Relaxed structures from a DFT study of these cases:
- an N vacancy with added 2 H near the interface of pseudomorphic Al0.25Ga0.75N on GaN(0001)
- an N vacancy near the interface of pseudomorphic Al0.25Ga0.75N on GaN(0001)

They can include metastable forms and reference structures, such as a clean host or a free molecule. Learned potentials proposed many of the starting structures, and made any amorphous part.

A periodic cell (Al20Ga140H2N159, charge -1), relaxed in r2SCAN:
321
Lattice="12.7344 0 0 0 11.0283 0 0 0 25.7721" pbc="T T T"
N 3.178 1.841 0.663
N 6.36 1.842 0.712
N 9.544 1.839 0.663
N 12.729 1.841 0.708
N 1.584 4.596 0.708
N 4.77 4.595 0.71
N 7.948 4.595 0.71
N 11.137 4.595 0.707
N 3.179 7.355 0.71
N 6.36 7.353 0.666
N 9.543 7.355 0.707
N 12.729 7.354 0.661
N 1.588 10.111 0.708
N 4.768 10.112 0.712
N 7.954 10.109 0.71
N 11.134 10.109 0.707
Ga 1.593 0.925 1.339
Ga 4.761 0.925 1.343
Ga 7.956 0.923 1.338
Ga 11.131 0.923 1.335
Ga 3.176 3.672 1.34
Ga 9.542 3.671 1.336
Ga 12.728 3.678 1.348
Ga 1.58 6.438 1.337
Ga 4.774 6.435 1.342
Ga 7.946 6.437 1.339
Ga 11.141 6.438 1.334
Ga 6.36 9.185 1.34
Ga 9.544 9.191 1.349
Ga 12.729 9.187 1.335
Ga 6.357 3.679 1.355
Ga 3.177 9.192 1.35
N 1.588 0.927 3.291
N 4.759 0.928 3.297
N 7.947 0.922 3.29
N 11.129 0.923 3.286
N 3.17 3.679 3.291
N 6.349 3.681 3.304
N 9.535 3.677 3.287
N 12.722 3.68 3.295
N 1.579 6.439 3.288
N 4.766 6.433 3.295
N 7.945 6.437 3.291
N 11.132 6.439 3.283
N 3.174 9.195 3.297
N 6.355 9.191 3.292
N 9.539 9.193 3.296
N 12.725 9.195 3.285
Ga 6.355 1.841 3.938
Ga 9.539 1.841 3.933
Ga 12.724 1.839 3.929
Ga 1.581 4.6 3.935
Ga 7.944 4.598 3.935
Ga 11.127 4.601 3.925
Ga 3.174 7.356 3.933
Ga 6.354 7.354 3.94
Ga 9.539 7.354 3.932
Ga 12.722 7.358 3.93
Ga 1.581 10.116 3.932
Ga 4.765 10.116 3.936
Ga 7.947 10.112 3.934
Ga 11.133 10.112 3.93
Ga 3.171 1.851 3.954
Ga 4.753 4.596 3.952
N 6.354 1.843 5.887
N 9.534 1.841 5.88
N 12.721 1.836 5.873
N 3.168 1.863 5.907
N 1.568 4.606 5.879
N 4.741 4.593 5.907
N 7.936 4.598 5.885
N 11.116 4.604 5.87
N 3.175 7.36 5.879
N 6.351 7.355 5.889
N 9.534 7.355 5.882
N 12.714 7.363 5.874
N 1.58 10.118 5.881
N 4.765 10.121 5.885
N 7.946 10.112 5.885
N 11.128 10.112 5.878
Ga 1.58 0.928 6.533
Ga 4.759 0.932 6.535
Ga 7.944 0.922 6.528
Ga 11.128 0.922 6.519
Ga 6.343 3.68 6.536
Ga 9.532 3.68 6.522
Ga 12.711 3.681 6.514
Ga 1.574 6.444 6.521
Ga 4.758 6.435 6.536
Ga 7.944 6.435 6.529
Ga 11.129 6.438 6.522
Ga 3.171 9.199 6.525
Ga 6.353 9.194 6.529
Ga 9.539 9.192 6.526
Ga 12.723 9.198 6.525
Ga 3.132 3.702 6.595
N 12.672 3.663 8.434
N 1.572 6.481 8.443
N 1.586 0.93 8.48
N 4.764 0.934 8.481
N 7.946 0.916 8.478
N 11.118 0.913 8.463
N 6.339 3.677 8.485
N 9.518 3.675 8.47
N 4.763 6.431 8.484
N 7.946 6.432 8.479
N 11.13 6.438 8.471
N 3.179 9.212 8.471
N 6.357 9.19 8.479
N 9.539 9.187 8.478
N 12.722 9.211 8.473
N 3.091 3.725 8.567
Ga 6.358 1.839 9.126
Ga 9.539 1.838 9.112
Ga 12.713 1.838 9.1
Ga 3.17 1.866 9.142
Ga 4.735 4.591 9.145
Ga 7.938 4.594 9.12
Ga 11.115 4.593 9.108
Ga 6.352 7.348 9.123
Ga 9.541 7.347 9.119
Ga 3.17 7.367 9.106
Ga 12.725 7.371 9.111
Ga 1.585 10.124 9.121
Ga 4.769 10.121 9.12
Ga 7.95 10.106 9.12
Ga 11.131 10.113 9.118
Ga 1.421 4.683 9.299
N 12.702 1.781 11.042
N 3.217 7.41 11.047
N 3.262 1.776 11.079
N 6.398 1.82 11.082
N 9.551 1.827 11.064
N 4.847 4.562 11.086
N 7.987 4.587 11.073
N 11.125 4.588 11.061
N 6.373 7.329 11.073
N 9.556 7.336 11.073
N 0 7.378 11.062
N 1.597 10.127 11.075
N 4.811 10.094 11.072
N 7.965 10.093 11.075
N 11.137 10.096 11.071
Ga 0.063 3.681 11.586
Ga 1.621 6.401 11.626
Ga 4.823 0.881 11.723
Ga 7.978 0.901 11.714
Ga 11.138 0.904 11.703
Ga 1.608 0.952 11.701
H 1.683 3.448 11.687
Ga 6.417 3.659 11.71
Ga 9.568 3.662 11.713
Ga 4.758 6.411 11.705
Ga 7.966 6.419 11.711
Ga 11.165 6.423 11.698
Ga 0.01 9.199 11.709
Ga 3.195 9.211 11.694
Ga 6.379 9.16 11.71
Ga 9.558 9.171 11.7
H 2.594 5.1 11.756
Ga 3.314 3.594 11.859
N 0.014 3.693 13.606
N 3.195 9.188 13.649
N 1.644 0.94 13.673
N 4.775 0.912 13.69
N 8.009 0.925 13.678
N 11.126 0.934 13.67
N 9.57 3.631 13.675
N 6.402 3.663 13.664
N 4.815 6.439 13.675
N 7.939 6.44 13.676
N 1.553 6.453 13.658
N 11.179 6.451 13.664
N 6.384 9.139 13.675
N 0.009 9.157 13.673
N 9.562 9.184 13.651
N 3.27 3.594 13.813
Al 3.215 1.8 14.319
Ga 6.387 1.827 14.298
Al 9.569 1.831 14.274
Ga 0.02 1.857 14.255
Ga 1.625 4.585 14.253
Ga 4.826 4.594 14.328
Ga 7.987 4.586 14.293
Ga 11.171 4.592 14.265
Al 0.01 7.347 14.26
Ga 3.179 7.338 14.265
Al 6.375 7.339 14.272
Ga 9.563 7.345 14.282
Ga 1.602 10.11 14.278
Ga 4.792 10.087 14.292
Ga 7.972 10.098 14.287
Ga 11.155 10.108 14.283
N 3.2 1.808 16.208
N 9.563 1.832 16.172
N 0.013 1.872 16.231
N 1.576 4.569 16.235
N 11.188 4.573 16.237
N 0.007 7.347 16.165
N 6.38 7.344 16.172
N 3.193 7.38 16.238
N 9.561 7.382 16.245
N 1.631 10.084 16.244
N 8.001 10.084 16.249
N 11.121 10.087 16.245
N 6.382 1.866 16.259
N 4.837 4.578 16.282
N 7.946 4.57 16.253
N 4.759 10.077 16.253
Ga 1.601 0.911 16.849
Ga 7.98 0.915 16.849
Ga 11.153 0.92 16.838
Al 0.017 3.673 16.83
Ga 3.198 3.66 16.834
Ga 9.571 3.664 16.843
Ga 1.595 6.426 16.832
Ga 7.965 6.43 16.847
Ga 11.16 6.429 16.839
Ga 0.009 9.175 16.84
Al 3.191 9.18 16.838
Ga 6.38 9.172 16.849
Al 9.562 9.184 16.841
Ga 4.788 0.905 16.862
Al 6.388 3.668 16.858
Ga 4.79 6.437 16.852
N 0.009 3.671 18.73
N 6.381 3.668 18.75
N 3.19 9.185 18.735
N 9.559 9.185 18.736
N 1.629 0.931 18.81
N 4.755 0.929 18.819
N 8.003 0.932 18.81
N 11.119 0.934 18.802
N 3.193 3.632 18.804
N 9.562 3.633 18.806
N 1.566 6.447 18.8
N 7.934 6.447 18.808
N 11.183 6.447 18.802
N 4.816 6.451 18.813
N 0.007 9.146 18.803
N 6.377 9.145 18.809
Ga 0.007 1.842 19.406
Al 3.191 1.833 19.404
Ga 6.378 1.837 19.415
Al 9.561 1.833 19.406
Ga 1.596 4.587 19.4
Ga 4.788 4.587 19.405
Ga 7.966 4.587 19.411
Ga 11.159 4.587 19.404
Al 0.008 7.346 19.401
Al 6.375 7.347 19.41
Ga 3.188 7.354 19.406
Ga 9.559 7.353 19.406
Ga 1.603 10.1 19.406
Ga 4.777 10.097 19.411
Ga 7.973 10.1 19.409
Ga 11.146 10.102 19.404
N 3.187 1.835 21.296
N 9.555 1.835 21.297
N 0.004 7.349 21.294
N 6.372 7.349 21.3
N 0.003 1.874 21.366
N 6.372 1.872 21.373
N 1.562 4.573 21.363
N 4.812 4.573 21.367
N 7.931 4.573 21.37
N 11.18 4.573 21.365
N 3.186 7.387 21.367
N 9.555 7.387 21.366
N 1.628 10.086 21.367
N 4.745 10.085 21.37
N 7.995 10.087 21.369
N 11.113 10.088 21.365
Ga 1.601 0.92 21.968
Ga 4.771 0.919 21.97
Ga 7.97 0.919 21.972
Ga 11.14 0.92 21.969
Al 0.004 3.674 21.969
Ga 3.186 3.666 21.967
Al 6.37 3.674 21.971
Ga 9.555 3.666 21.97
Ga 1.588 6.433 21.968
Ga 4.784 6.433 21.97
Ga 7.956 6.434 21.971
Ga 11.153 6.434 21.968
Ga 0.003 9.179 21.968
Al 3.185 9.186 21.972
Ga 6.37 9.179 21.973
Al 9.554 9.187 21.97
N 1.626 0.939 23.925
N 4.739 0.938 23.927
N 7.992 0.938 23.929
N 11.106 0.938 23.926
N 3.182 3.635 23.925
N 9.549 3.635 23.927
N -0.001 3.675 23.862
N 6.365 3.675 23.864
N 1.556 6.452 23.925
N 4.809 6.452 23.927
N 7.922 6.452 23.928
N 11.176 6.452 23.925
N -0.001 9.149 23.925
N 6.365 9.149 23.929
N 3.182 9.189 23.865
N 9.549 9.189 23.863
Ga -0.001 1.842 24.53
Al 3.182 1.838 24.539
Ga 6.365 1.842 24.533
Al 9.549 1.837 24.539
Ga 1.587 4.592 24.53
Ga 4.777 4.592 24.531
Ga 7.952 4.592 24.532
Ga 11.145 4.592 24.529
Ga 3.182 7.355 24.531
Al 6.364 7.351 24.541
Ga 9.549 7.356 24.529
Al 12.733 7.352 24.537
Ga 1.594 10.107 24.53
Ga 4.77 10.107 24.533
Ga 7.961 10.106 24.532
Ga 11.137 10.106 24.529

A periodic cell (Al20Ga140H2N159, charge -1), relaxed in r2SCAN:
321
Lattice="12.7344 0 0 0 11.0283 0 0 0 25.7721" pbc="T T T"
N 0 1.836 0.706
N 3.185 1.833 0.661
N 6.369 1.835 0.706
N 9.552 1.834 0.662
N 1.591 4.591 0.707
N 4.779 4.591 0.707
N 7.959 4.592 0.706
N 11.145 4.592 0.707
N 0.001 7.349 0.663
N 6.368 7.349 0.662
N 3.183 7.351 0.707
N 9.551 7.352 0.709
N 1.594 10.102 0.708
N 4.774 10.102 0.708
N 7.961 10.104 0.71
N 11.142 10.103 0.709
Ga 1.597 0.916 1.331
Ga 4.772 0.916 1.332
Ga 7.965 0.918 1.336
Ga 11.138 0.917 1.334
Ga 0 3.672 1.344
Ga 3.185 3.666 1.332
Ga 6.37 3.671 1.342
Ga 9.551 3.666 1.333
Ga 1.587 6.433 1.335
Ga 4.78 6.435 1.333
Ga 7.954 6.433 1.335
Ga 11.149 6.434 1.335
Ga 0.001 9.18 1.339
Ga 6.368 9.18 1.338
Ga 9.552 9.187 1.35
Ga 3.183 9.185 1.35
N 1.593 0.911 3.28
N 4.778 0.91 3.283
N 7.963 0.914 3.288
N 11.141 0.913 3.286
N 0 3.67 3.292
N 3.187 3.667 3.284
N 6.373 3.668 3.288
N 9.551 3.668 3.283
N 1.59 6.43 3.287
N 4.776 6.435 3.284
N 7.957 6.431 3.287
N 11.145 6.434 3.288
N 0.001 9.183 3.293
N 3.183 9.184 3.3
N 6.368 9.184 3.291
N 9.552 9.187 3.298
Ga 0.002 1.828 3.923
Ga 3.186 1.825 3.92
Ga 6.369 1.83 3.927
Ga 9.553 1.832 3.934
Ga 1.594 4.591 3.922
Ga 4.783 4.595 3.914
Ga 7.962 4.592 3.926
Ga 11.14 4.594 3.922
Ga 0.003 7.347 3.941
Ga 3.181 7.345 3.937
Ga 6.367 7.348 3.936
Ga 9.551 7.348 3.933
Ga 1.592 10.105 3.937
Ga 4.776 10.102 3.935
Ga 7.959 10.105 3.934
Ga 11.145 10.105 3.936
N 0.003 1.826 5.87
N 3.189 1.815 5.862
N 6.369 1.828 5.877
N 9.555 1.831 5.882
N 1.596 4.583 5.87
N 4.795 4.599 5.856
N 7.964 4.594 5.874
N 11.136 4.598 5.866
N 0.006 7.345 5.892
N 3.176 7.341 5.89
N 6.366 7.348 5.885
N 9.549 7.352 5.883
N 1.592 10.107 5.888
N 4.774 10.097 5.887
N 7.959 10.104 5.886
N 11.145 10.106 5.887
Ga 1.594 0.919 6.532
Ga 4.778 0.908 6.527
Ga 7.962 0.914 6.527
Ga 11.149 0.917 6.534
Ga 3.21 3.66 6.47
Ga 6.376 3.669 6.514
Ga 9.552 3.673 6.518
Ga 12.723 3.667 6.493
Ga 1.59 6.411 6.54
Ga 4.772 6.428 6.528
Ga 7.958 6.429 6.527
Ga 11.141 6.432 6.527
Ga 0.003 9.186 6.536
Ga 3.179 9.18 6.538
Ga 6.367 9.184 6.531
Ga 9.553 9.189 6.532
N 3.246 3.65 8.383
N 12.696 3.67 8.426
N 1.595 0.935 8.485
N 4.782 0.901 8.477
N 7.965 0.913 8.476
N 11.152 0.925 8.484
N 6.388 3.661 8.459
N 9.546 3.672 8.461
N 1.579 6.379 8.508
N 4.764 6.43 8.476
N 7.953 6.433 8.477
N 11.133 6.443 8.47
N 0.004 9.189 8.481
N 3.169 9.175 8.489
N 6.365 9.183 8.48
N 9.553 9.196 8.483
Ga 1.601 4.498 9.037
Ga 3.201 1.849 9.118
Ga 6.372 1.828 9.118
Ga 9.555 1.841 9.117
Ga 0.002 1.865 9.147
Ga 4.796 4.582 9.093
Ga 7.965 4.592 9.118
Ga 11.125 4.605 9.113
Ga 6.354 7.344 9.124
Ga 12.728 7.346 9.143
Ga 9.543 7.357 9.124
Ga 1.587 10.122 9.132
Ga 4.768 10.094 9.126
Ga 7.955 10.107 9.123
Ga 11.149 10.118 9.131
Ga 3.158 7.327 9.154
H 1.895 3.835 10.473
N 4.89 4.587 11.031
N 11.027 4.647 11.045
N 3.233 1.825 11.078
N 6.38 1.819 11.075
N 9.545 1.852 11.068
N 0.02 1.97 11.095
N 7.966 4.607 11.068
N 3.098 7.323 11.09
N 6.333 7.346 11.073
N 9.511 7.388 11.074
N 12.664 7.44 11.072
N 4.763 10.084 11.078
N 7.943 10.113 11.076
N 1.579 10.16 11.084
N 11.135 10.177 11.082
Ga 4.792 0.887 11.722
Ga 7.972 0.916 11.714
Ga 1.59 0.988 11.715
Ga 11.173 1.001 11.713
Ga 3.338 3.658 11.735
Ga 6.415 3.663 11.7
Ga 9.535 3.685 11.716
Ga 0.041 3.988 11.664
Ga 4.714 6.413 11.701
Ga 7.933 6.441 11.708
Ga 11.108 6.47 11.702
Ga 3.144 9.166 11.7
Ga 6.356 9.175 11.712
Ga 9.552 9.222 11.702
Ga 12.72 9.238 11.72
H 2.558 5.037 11.836
Ga 1.401 6.28 11.774
N 1.626 0.943 13.682
N 4.757 0.92 13.684
N 7.995 0.938 13.678
N 11.115 0.956 13.677
N 3.218 3.593 13.732
N 9.551 3.647 13.681
N 0.005 3.691 13.665
N 6.378 3.672 13.654
N 4.792 6.441 13.672
N 7.919 6.452 13.674
N 11.159 6.467 13.676
N 6.366 9.148 13.676
N 3.177 9.192 13.653
N 9.548 9.202 13.653
N 12.723 9.173 13.685
N 1.533 6.48 13.761
Al 3.194 1.814 14.3
Ga 6.371 1.836 14.292
Al 9.555 1.847 14.277
Ga 0.006 1.865 14.276
Ga 1.608 4.598 14.284
Ga 4.782 4.588 14.3
Ga 7.962 4.598 14.291
Ga 11.152 4.606 14.285
Al 6.353 7.344 14.269
Ga 3.166 7.351 14.285
Ga 9.54 7.36 14.284
Al 12.715 7.371 14.298
Ga 1.587 10.116 14.286
Ga 4.772 10.096 14.289
Ga 7.954 10.11 14.287
Ga 11.138 10.13 14.286
N 3.187 1.822 16.196
N 9.549 1.842 16.175
N 6.362 7.35 16.17
N 9.542 7.393 16.248
N 12.717 7.363 16.195
N 7.985 10.093 16.249
N 0.002 1.875 16.25
N 6.368 1.873 16.253
N 1.568 4.574 16.26
N 4.813 4.578 16.261
N 7.928 4.579 16.252
N 11.171 4.584 16.253
N 3.186 7.391 16.257
N 1.62 10.091 16.252
N 4.744 10.086 16.252
N 11.105 10.1 16.25
Ga 7.966 0.923 16.848
Ga 11.139 0.929 16.846
Al 0.003 3.679 16.838
Ga 3.186 3.664 16.846
Al 6.37 3.676 16.849
Ga 9.553 3.673 16.847
Ga 1.581 6.438 16.837
Ga 7.948 6.439 16.846
Al 3.18 9.189 16.846
Ga 6.365 9.179 16.846
Al 9.547 9.194 16.843
Ga 1.593 0.92 16.853
Ga 4.774 0.915 16.855
Ga 4.777 6.437 16.85
Ga 11.138 6.44 16.853
Ga 12.728 9.191 16.852
N 6.369 3.674 18.743
N 12.732 3.676 18.738
N 3.182 9.191 18.742
N 9.549 9.191 18.739
N 1.623 0.938 18.815
N 4.745 0.934 18.815
N 7.992 0.937 18.809
N 11.108 0.94 18.809
N 3.185 3.635 18.811
N 9.55 3.638 18.809
N 1.556 6.453 18.806
N 4.808 6.452 18.812
N 7.923 6.452 18.809
N 11.17 6.453 18.814
N 6.367 9.15 18.808
N 12.731 9.156 18.814
Ga -0.001 1.846 19.408
Al 3.184 1.836 19.408
Ga 6.368 1.843 19.411
Al 9.551 1.838 19.408
Ga 1.586 4.592 19.402
Ga 4.78 4.59 19.408
Ga 7.954 4.592 19.409
Ga 11.148 4.592 19.407
Ga 3.18 7.357 19.405
Al 6.365 7.351 19.409
Ga 9.548 7.359 19.409
Al 12.733 7.353 19.405
Ga 1.596 10.106 19.411
Ga 4.769 10.103 19.41
Ga 7.963 10.105 19.408
Ga 11.135 10.108 19.409
N 3.184 1.836 21.3
N 9.55 1.837 21.299
N -0.001 7.351 21.297
N 6.367 7.351 21.3
N -0.001 1.875 21.369
N 6.368 1.874 21.371
N 1.559 4.574 21.366
N 4.809 4.574 21.369
N 7.926 4.575 21.369
N 11.175 4.575 21.369
N 3.183 7.389 21.368
N 9.549 7.39 21.37
N 1.624 10.088 21.371
N 4.742 10.087 21.37
N 7.991 10.089 21.369
N 11.108 10.089 21.369
Ga 1.598 0.921 21.969
Ga 4.769 0.92 21.97
Ga 7.966 0.921 21.97
Ga 11.136 0.921 21.97
Al 0 3.675 21.969
Ga 3.183 3.667 21.968
Al 6.367 3.675 21.971
Ga 9.551 3.667 21.969
Ga 1.584 6.435 21.967
Ga 4.781 6.435 21.969
Ga 7.952 6.436 21.97
Ga 11.148 6.436 21.968
Ga -0.001 9.181 21.969
Al 3.183 9.188 21.971
Ga 6.367 9.181 21.971
Al 9.55 9.189 21.972
N 1.627 0.936 23.927
N 4.741 0.935 23.927
N 7.995 0.936 23.927
N 11.108 0.936 23.927
N 3.184 3.633 23.926
N 9.551 3.633 23.927
N 0 3.674 23.863
N 6.368 3.673 23.864
N 1.556 6.451 23.925
N 4.81 6.451 23.926
N 7.924 6.451 23.927
N 11.177 6.451 23.926
N -0.001 9.147 23.926
N 6.368 9.147 23.927
N 3.183 9.187 23.863
N 9.55 9.188 23.864
Ga 0 1.84 24.527
Al 3.184 1.835 24.536
Ga 6.368 1.839 24.527
Al 9.551 1.835 24.537
Ga 1.588 4.59 24.527
Ga 4.779 4.591 24.528
Ga 7.956 4.591 24.528
Ga 11.147 4.591 24.528
Al 0 7.35 24.537
Al 6.367 7.35 24.538
Ga 3.183 7.354 24.528
Ga 9.551 7.354 24.529
Ga 1.595 10.103 24.529
Ga 4.771 10.103 24.529
Ga 7.963 10.104 24.53
Ga 11.139 10.104 24.53

A periodic cell (Al20Ga140H2N159, charge +3), relaxed in r2SCAN:
321
Lattice="12.7344 0 0 0 11.0283 0 0 0 25.7721" pbc="T T T"
N 3.184 1.836 0.668
N 6.369 1.837 0.714
N 9.551 1.836 0.671
N 12.733 1.838 0.716
N 1.589 4.594 0.726
N 4.778 4.594 0.724
N 7.96 4.591 0.715
N 11.142 4.591 0.716
N 0.002 7.348 0.678
N 6.365 7.348 0.678
N 3.184 7.352 0.729
N 9.551 7.354 0.714
N 1.596 10.106 0.723
N 4.772 10.106 0.722
N 7.963 10.107 0.714
N 11.139 10.108 0.715
Ga 1.596 0.924 1.324
Ga 4.772 0.923 1.324
Ga 7.966 0.919 1.329
Ga 11.135 0.92 1.33
Ga 3.184 3.665 1.323
Ga 6.373 3.672 1.337
Ga 9.55 3.667 1.331
Ga 12.729 3.672 1.338
Ga 1.587 6.435 1.337
Ga 4.781 6.435 1.337
Ga 7.958 6.431 1.325
Ga 11.143 6.432 1.325
Ga 3.185 9.188 1.347
Ga 6.372 9.185 1.323
Ga 9.55 9.188 1.341
Ga 12.73 9.185 1.322
N 1.594 0.923 3.288
N 4.778 0.923 3.286
N 7.965 0.916 3.292
N 11.14 0.916 3.293
N 3.186 3.664 3.288
N 6.376 3.67 3.295
N 9.552 3.67 3.294
N 12.729 3.67 3.299
N 1.594 6.432 3.321
N 4.777 6.432 3.319
N 7.964 6.427 3.287
N 11.14 6.427 3.288
N 3.186 9.184 3.324
N 6.377 9.188 3.284
N 9.552 9.185 3.299
N 12.728 9.187 3.283
Ga 3.188 1.829 3.913
Ga 6.376 1.833 3.914
Ga 9.551 1.835 3.92
Ga 12.73 1.83 3.91
Ga 1.592 4.573 3.892
Ga 4.782 4.574 3.893
Ga 7.965 4.592 3.916
Ga 11.138 4.592 3.913
Ga 3.188 7.349 3.921
Ga 9.551 7.349 3.914
Ga 6.388 7.357 3.899
Ga 12.717 7.357 3.897
Ga 1.577 10.114 3.891
Ga 4.796 10.117 3.893
Ga 7.966 10.109 3.916
Ga 11.139 10.107 3.914
N 3.19 1.828 5.883
N 6.38 1.832 5.881
N 9.553 1.835 5.885
N 12.73 1.828 5.882
N 1.59 4.559 5.869
N 4.787 4.558 5.863
N 7.965 4.593 5.885
N 11.142 4.593 5.886
N 6.4 7.359 5.861
N 9.554 7.35 5.881
N 12.708 7.358 5.865
N 1.569 10.121 5.855
N 4.806 10.124 5.857
N 7.966 10.106 5.882
N 11.142 10.102 5.88
N 3.188 7.347 5.995
Ga 1.513 6.386 6.402
Ga 4.87 6.379 6.417
Ga 3.188 9.29 6.414
Ga 1.589 0.922 6.496
Ga 4.794 0.926 6.506
Ga 7.968 0.911 6.509
Ga 11.135 0.908 6.501
Ga 3.194 3.659 6.485
Ga 6.389 3.657 6.508
Ga 9.551 3.668 6.508
Ga 12.717 3.656 6.483
Ga 7.978 6.428 6.51
Ga 11.127 6.428 6.508
Ga 6.382 9.191 6.504
Ga 9.553 9.186 6.509
Ga 12.726 9.192 6.502
Ga 3.198 7.357 8.343
N 1.562 6.408 8.435
N 4.818 6.406 8.418
N 3.189 9.231 8.414
N 1.605 0.902 8.458
N 4.783 0.913 8.472
N 7.965 0.914 8.473
N 11.142 0.907 8.465
N 0 3.662 8.481
N 3.189 3.671 8.481
N 6.371 3.671 8.478
N 9.557 3.671 8.477
N 7.961 6.429 8.475
N 11.146 6.428 8.476
N 0.007 9.178 8.47
N 6.369 9.183 8.468
N 9.555 9.184 8.477
Ga 1.596 4.578 8.992
Ga 0.005 1.796 9.069
Ga 3.191 1.815 9.091
Ga 6.378 1.828 9.103
Ga 9.555 1.831 9.1
Ga 4.788 4.589 9.095
Ga 7.967 4.593 9.103
Ga 11.133 4.596 9.097
Ga 6.379 7.356 9.103
Ga 9.55 7.35 9.105
Ga 12.722 7.355 9.101
Ga 1.589 10.097 9.099
Ga 4.792 10.104 9.101
Ga 7.964 10.107 9.103
Ga 11.144 10.102 9.102
H 3.183 7.262 10.293
N 0.04 1.823 11.021
N 3.185 1.836 11.053
N 6.374 1.826 11.063
N 9.565 1.837 11.063
N 4.773 4.598 11.057
N 7.983 4.594 11.07
N 11.206 4.58 11.075
N 0.008 7.322 11.065
N 6.364 7.343 11.061
N 9.559 7.346 11.07
N 1.601 10.088 11.059
N 4.771 10.093 11.061
N 7.959 10.105 11.064
N 11.165 10.109 11.065
N 3.171 7.297 11.302
Ga 0.15 3.678 11.505
Ga 1.604 0.897 11.704
Ga 4.796 0.904 11.711
Ga 7.972 0.913 11.708
Ga 11.156 0.927 11.698
Ga 3.268 3.624 11.736
Ga 6.396 3.656 11.69
Ga 9.581 3.666 11.697
Ga 7.966 6.434 11.709
Ga 11.133 6.421 11.701
Ga 0.007 9.184 11.718
Ga 3.186 9.227 11.746
Ga 6.375 9.184 11.714
Ga 9.557 9.198 11.689
Ga 1.526 6.383 11.771
Ga 4.843 6.398 11.776
N 0.245 3.601 13.48
H 12.234 4.289 13.515
N 6.35 3.664 13.631
N 9.549 9.219 13.634
N 1.628 0.925 13.658
N 4.747 0.926 13.662
N 7.992 0.945 13.664
N 11.117 0.953 13.655
N 3.22 3.63 13.661
N 9.512 3.644 13.667
N 1.547 6.424 13.695
N 4.816 6.442 13.705
N 7.922 6.456 13.671
N 11.15 6.459 13.676
N -0.001 9.14 13.67
N 3.183 9.188 13.668
N 6.367 9.155 13.668
Ga 0.006 1.8 14.287
Al 3.192 1.813 14.286
Ga 6.366 1.828 14.3
Al 9.547 1.831 14.291
Ga 1.689 4.599 14.34
Ga 4.796 4.592 14.324
Ga 7.881 4.601 14.301
Ga 3.194 7.357 14.316
Al 6.368 7.365 14.304
Ga 9.505 7.421 14.303
Al 12.723 7.353 14.313
Ga 1.589 10.101 14.312
Ga 4.782 10.107 14.312
Ga 7.95 10.125 14.297
Ga 11.145 10.116 14.296
Ga 10.725 4.806 14.5
N 3.181 1.841 16.166
N 9.546 1.843 16.173
N 6.363 1.876 16.244
N 12.728 1.891 16.221
N 7.92 4.58 16.247
N 6.365 7.356 16.182
N 9.546 7.395 16.247
N 12.729 7.354 16.186
N 1.617 10.098 16.25
N 7.985 10.095 16.242
N 11.11 10.099 16.24
N 1.558 4.576 16.252
N 4.8 4.575 16.256
N 11.14 4.596 16.298
N 3.176 7.387 16.251
N 4.742 10.092 16.251
Ga 1.596 0.93 16.864
Ga 4.767 0.922 16.869
Ga 7.956 0.92 16.868
Ga 11.132 0.928 16.864
Ga 9.506 3.641 16.918
Ga 3.185 3.659 16.884
Al 6.357 3.672 16.871
Al 12.731 3.678 16.859
Ga 1.583 6.443 16.882
Ga 4.78 6.44 16.875
Ga 7.944 6.443 16.879
Ga 11.146 6.485 16.918
Al 3.18 9.195 16.865
Ga 6.365 9.188 16.873
Al 9.545 9.205 16.863
Ga 12.731 9.196 16.874
N 6.362 3.678 18.748
N 12.725 3.682 18.735
N 3.178 9.192 18.744
N 9.547 9.194 18.743
N 1.618 0.945 18.806
N 4.737 0.941 18.812
N 7.987 0.94 18.811
N 11.107 0.943 18.807
N 3.177 3.639 18.818
N 9.54 3.638 18.837
N 1.554 6.454 18.818
N 4.803 6.454 18.816
N 7.923 6.454 18.818
N 11.17 6.461 18.838
N 6.364 9.155 18.815
N 12.73 9.156 18.814
Al 3.179 1.838 19.428
Ga 6.362 1.845 19.431
Al 9.546 1.832 19.434
Ga 12.73 1.849 19.429
Ga 1.579 4.593 19.433
Ga 4.776 4.594 19.434
Ga 7.94 4.597 19.444
Ga 11.144 4.594 19.439
Al 0.001 7.36 19.439
Ga 3.181 7.363 19.433
Al 6.362 7.356 19.429
Ga 9.54 7.369 19.442
Ga 1.595 10.111 19.428
Ga 4.765 10.107 19.429
Ga 7.96 10.108 19.43
Ga 11.133 10.11 19.43
N 3.18 1.839 21.309
N 9.548 1.837 21.311
N -0.001 7.355 21.316
N 6.363 7.353 21.31
N 6.364 1.877 21.378
N 12.731 1.879 21.375
N 1.555 4.577 21.379
N 4.804 4.577 21.38
N 7.921 4.578 21.385
N 11.172 4.577 21.381
N 3.18 7.391 21.38
N 9.546 7.392 21.384
N 1.622 10.093 21.377
N 4.739 10.091 21.377
N 7.988 10.091 21.377
N 11.108 10.092 21.377
Ga 1.595 0.924 21.985
Ga 4.766 0.923 21.985
Ga 7.962 0.923 21.986
Ga 11.134 0.924 21.986
Ga 3.18 3.669 21.987
Al 6.362 3.676 21.989
Ga 9.547 3.668 21.987
Al 12.732 3.677 21.989
Ga 1.584 6.438 21.99
Ga 4.779 6.439 21.988
Ga 7.947 6.44 21.991
Ga 11.147 6.44 21.989
Al 3.18 9.191 21.986
Ga 6.364 9.183 21.986
Al 9.548 9.194 21.987
Ga 12.732 9.186 21.988
N 1.624 0.938 23.937
N 4.739 0.937 23.937
N 7.992 0.939 23.936
N 11.107 0.939 23.936
N 3.181 3.637 23.94
N 9.549 3.635 23.937
N -0.001 3.676 23.877
N 6.364 3.676 23.877
N 1.557 6.452 23.942
N 4.807 6.453 23.942
N 7.922 6.453 23.941
N 11.176 6.453 23.94
N 6.365 9.149 23.94
N -0.001 9.15 23.941
N 3.182 9.188 23.877
N 9.549 9.191 23.874
Al 3.182 1.837 24.541
Ga 6.366 1.841 24.533
Al 9.549 1.837 24.544
Ga 12.732 1.841 24.534
Ga 1.586 4.593 24.539
Ga 4.778 4.594 24.538
Ga 7.954 4.592 24.534
Ga 11.144 4.592 24.534
Al 0 7.351 24.547
Ga 3.183 7.356 24.54
Al 6.365 7.351 24.547
Ga 9.549 7.358 24.534
Ga 1.595 10.107 24.537
Ga 4.769 10.106 24.536
Ga 7.962 10.108 24.533
Ga 11.136 10.108 24.534
